Simulation summary

Q: What does SevenNet-l3i5 (machine-learned potential) give for substitutional Ag on the Mg site in intermetallic MgScPt [P31m] (site fraction 1/9) (remark: doubtful: it relaxed to a cell whose proportions differ from the given one's by over 8%)?
A: The substitution energy is 0.40 eV.

Task: estimate the r2SCAN meta-GGA result for substitutional Nb on the Ti site (site 3 of 3) in ordered Hf0.5Ti1.5AlC [P3m1] (site fraction 1/12).
Answer: substitution energy 0.23 eV

Task: estimate the MACE-MPA-0 (machine-learned potential) result for substitutional Cd on the In site in ordered In0.5Ga0.375Al0.125Se [P-42m] (site fraction 1/8).
Answer: substitution energy 0.26 eV

Q: What does DFT (PBEsol) give for substitutional As on the S site (next to 3 Cr and 1 In) in breathing pyrochlore CuInCr4S8 (site fraction 1/16)?
A: The substitution energy is 1.67 eV.

Q: What does HSE06 hybrid DFT give for substitutional As on the N site (site 3 of 7) in scandium indium nitride Sc4In3N7 [Imm2] (site fraction 1/14) (remark: doubtful: it includes the strain energy of another functional's geometry)?
A: The substitution energy is 3.53 eV.

Task: estimate the r2SCAN meta-GGA result for Pt substituting for Cu in TiCoCu [P4/nmm] (1 in 8) (remark: doubtful: it includes the strain energy of another functional's geometry).
Answer: substitution energy -1.95 eV

Q: What does vdW-DF3-opt2 give for substitutional Ta on the Zn site in zinc oxide ZnO (site fraction 1/18)?
A: The substitution energy is 0.66 eV.

Task: estimate the r2SCAN meta-GGA result for Sc substituting for Ge in β-Ge3N4 [P63/m] (1 in 12).
Answer: substitution energy -1.06 eV

Task: estimate the HSE06 hybrid DFT result for Sn substituting for Ti in TiS [P63/mmc] (1 in 18).
Answer: substitution energy 5.42 eV

Q: What does SevenNet-0 (machine-learned potential) give for substitutional P on the Te site in Sn3AsTe2 [P-1] (site fraction 1/12)?
A: The substitution energy is 0.72 eV.

Q: What does r2SCAN+SOC give for substitutional Mo on the Ru site in strontium ruthenium iridium silicide SrRuIrSi2 [I-4m2] (site fraction 1/5)?
A: The substitution energy is 1.58 eV.

Task: estimate the DFT (PBEsol) result for substitutional In on the Zn site in intermetallic CaCu8Zn4 [C2/m] (site fraction 1/8).
Answer: substitution energy 0.62 eV

Task: estimate the r2SCAN meta-GGA result for substitutional Ir on the Co site in calcium cobalt nickel germanide CaCoNiGe2 [I-4m2] (site fraction 1/5) (remark: doubtful).
Answer: substitution energy -0.77 eV

Task: estimate the DFT (PBEsol) result for substitutional Rb on the Sr site in strontium calcium oxide Sr2CaO3 [P-3m1] (site fraction 1/8).
Answer: substitution energy 4.89 eV

Task: estimate the HSE06 hybrid DFT result for Sn substituting for Ni in B2 NiAl [Pm-3m] (1 in 16).
Answer: substitution energy 3.57 eV

Q: What does HSE06 hybrid DFT give for substitutional Te on the P site in Ga3N2P [Imm2] (site fraction 1/5) (remark: doubtful: it includes the strain energy of another functional's geometry)?
A: The substitution energy is 2.52 eV.

Task: estimate the DFT-LDA result for substitutional Hf on the Ti site (site 2 of 2) in intermetallic TiTaRu2 [Cmmm] (site fraction 1/6) (remark: doubtful: it includes the strain energy of another functional's geometry).
Answer: substitution energy 0.14 eV

Q: What does rev-vdW-DF2 give for substitutional Ge on the Mg site in B3 MgSe (site fraction 1/27) (remark: doubtful: it includes the strain energy of another functional's geometry)?
A: The substitution energy is 2.82 eV.

Task: estimate the DFT-LDA result for substitutional Te on the P site (next to 4 Al) in GaAl5N3P3 [P3m1] (site fraction 1/12) (remark: doubtful: it includes the strain energy of another functional's geometry).
Answer: substitution energy 1.74 eV

Q: What does HSE06 hybrid DFT give for Al substituting for Pd (next to 4 Co, 5 Ni and 3 Pd) in Co2Pd3Ni3 [Cm] (1 in 9) (remark: doubtful: it includes the strain energy of another functional's geometry)?
A: The substitution energy is -0.71 eV.

Task: estimate the r2SCAN+rVV10 result for substitutional Al on the Ga site in intermetallic FeNiGa2 [P4/mmm] (site fraction 1/16).
Answer: substitution energy -0.64 eV

Q: What does HSE06 hybrid DFT give for substitutional Fe on the Ta site in L12 TaRh3 (site fraction 1/8)?
A: The substitution energy is 2.15 eV.

Q: What does DFT (PBEsol) give for substitutional Co on the Mg site in magnesium vanadium oxide MgVO3 [Cmcm] (site fraction 1/6)?
A: The substitution energy is 4.74 eV.

Q: What does DFT (PBEsol) give for substitutional As on the Te site in ordered Hg0.5Zn0.5S0.5Te0.5 [P6_3mc] (site fraction 1/8)?
A: The substitution energy is 1.10 eV.

Q: What does DFT-LDA give for substitutional In on the Co site in full-Heusler MnCo2Ge (site fraction 1/16) (remark: doubtful: it includes the strain energy of another functional's geometry)?
A: The substitution energy is 3.30 eV.

Q: What does r2SCAN+D3(BJ)-ATM+SOC give for substitutional Si on the Sb site (site 5 of 5) in ordered In0.25Al0.75As0.375Sb0.625 [R3m] (site fraction 1/15) (remark: doubtful: it includes the strain energy of another functional's geometry)?
A: The substitution energy is 1.19 eV.

Q: What does DFT-LDA give for substitutional Zr on the vanadium site in scandium vanadium oxide Sc3VO7 [C222_1] (site fraction 1/4) (remark: doubtful: it includes the strain energy of another functional's geometry)?
A: The substitution energy is -0.26 eV.

Task: estimate the PET-OMat-S (machine-learned potential) result for K substituting for Sr in CsSrCO3F [Amm2] (1 in 4).
Answer: substitution energy 3.96 eV

Task: estimate the HSE06 hybrid DFT result for substitutional Mn on the Ta site in C14 Laves phase TaCo2 (site fraction 1/12) (remark: doubtful).
Answer: substitution energy -0.62 eV

Task: estimate the r2SCAN+D3(BJ) result for substitutional Ti on the Zr site in zirconium tin selenide ZrSnSe4 [Pmn2_1] (site fraction 1/4).
Answer: substitution energy 0.92 eV

Task: estimate the DFT (PBEsol) result for substitutional K on the vanadium site in CsCl-type VRu (site fraction 1/16).
Answer: substitution energy 5.07 eV

Task: estimate the r2SCAN+rVV10 result for substitutional Pd on the Ni site (site 1 of 3) in intermetallic Fe4PtNi3 [P4/mmm] (site fraction 1/12).
Answer: substitution energy 0.11 eV